Ca2SnS4 (Pnma), electrons / r2SCAN+SOC / Seebeck coefficient at 900 K and a carrier concentration of 1e+18 cm⁻³ -701 μV/K / Seebeck coefficient at 900 K and a carrier concentration of 1e+19 cm⁻³ -503 μV/K / Seebeck coefficient at 900 K and a carrier concentration of 1e+20 cm⁻³ -305 μV/K / Seebeck coefficient at 900 K and a carrier concentration of 1e+21 cm⁻³ -113 μV/K
BiCuSe2 (#62), n-type carriers / r2SCAN+SOC (remark: The undoped crystal's own electrons and holes change the coefficient by 10 μV/K or more up to 10¹⁹ per cm³ at 600 K and up to 10²⁰ at 900 K, and the second set's often at heavier doping and lower temperature too. Those values hang on the gap, and on giving electrons and holes the same relaxation time. r2SCAN usually makes a gap too narrow. HSE06 gives these bands a gap of 0.75 eV) / Seebeck coefficient at 900 K and a carrier concentration of 1e+18 cm⁻³ -141 μV/K / Seebeck coefficient at 900 K and a carrier concentration of 1e+19 cm⁻³ -170 μV/K / Seebeck coefficient at 900 K and a carrier concentration of 1e+20 cm⁻³ -283 μV/K / Seebeck coefficient at 900 K and a carrier concentration of 1e+21 cm⁻³ -158 μV/K
SrCa3Ti4O12 (#6), n-type carriers / HSE06+SOC / Seebeck coefficient at 900 K and a carrier concentration of 1e+18 cm⁻³ -762 μV/K / Seebeck coefficient at 900 K and a carrier concentration of 1e+19 cm⁻³ -563 μV/K / Seebeck coefficient at 900 K and a carrier concentration of 1e+20 cm⁻³ -367 μV/K / Seebeck coefficient at 900 K and a carrier concentration of 1e+21 cm⁻³ -181 μV/K
InAl2Sb3 (#9), n-type carriers / HSE06+SOC / Seebeck coefficient at 900 K and a carrier concentration of 1e+18 cm⁻³ -665 μV/K / Seebeck coefficient at 900 K and a carrier concentration of 1e+19 cm⁻³ -468 μV/K / Seebeck coefficient at 900 K and a carrier concentration of 1e+20 cm⁻³ -277 μV/K / Seebeck coefficient at 900 K and a carrier concentration of 1e+21 cm⁻³ -120 μV/K